| crystal | space group | theory | result |
|---|---|---|---|
| K2Na2BeP2 | R-3m | r2SCAN meta-GGA | theoretical density 1.65 g/cm^3; energy relative to competing phases 27 meV/atom; cohesive energy 2.55 eV per atom |
| ScP3O9 | R3 | r2SCAN meta-GGA | total magnetic moment per atom 0.00 μB/atom |
| Li5Pt2 | P4/mbm | r2SCAN+rVV10 | total magnetic moment per atom 0.00 μB/atom |
| La4O2N2Se | R3m | r2SCAN meta-GGA | pressure coefficient of the highest zone-center phonon frequency 3.56 cm⁻¹ per GPa; Grüneisen parameter γ of the highest Γ-point mode 0.80; pressure derivative of the highest Raman-active phonon frequency 3.56 cm⁻¹ per GPa; γ_min for Γ-point modes with ω > 50 cm⁻¹ 0.74; bulk modulus under hydrostatic pressure 105 GPa; highest Γ-point phonon frequency without LO–TO splitting 469 cm^-1 |